First-principles data

At the HSE06 with spin-orbit coupling where it matters, averaged at 300 K, over all directions level, AgIn2AsSe2 in #119 shows a mean hole mass in HSE06 of 0.58 mₑ. According to HSE06 with spin-orbit coupling where it matters, averaged at 300 K, over all directions, smithite (AgAsS2) has a mean hole mass in HSE06 of 1.81 mₑ. According to HSE06 with spin-orbit coupling where it matters, averaged at 300 K, over all directions, InGaS3 in #169 has a mean hole mass in HSE06 of 3.10 mₑ. At the HSE06 with spin-orbit coupling where it matters, averaged at 300 K, over all directions level, GaOF in #92 shows a mean hole mass in HSE06 of 3.50 mₑ.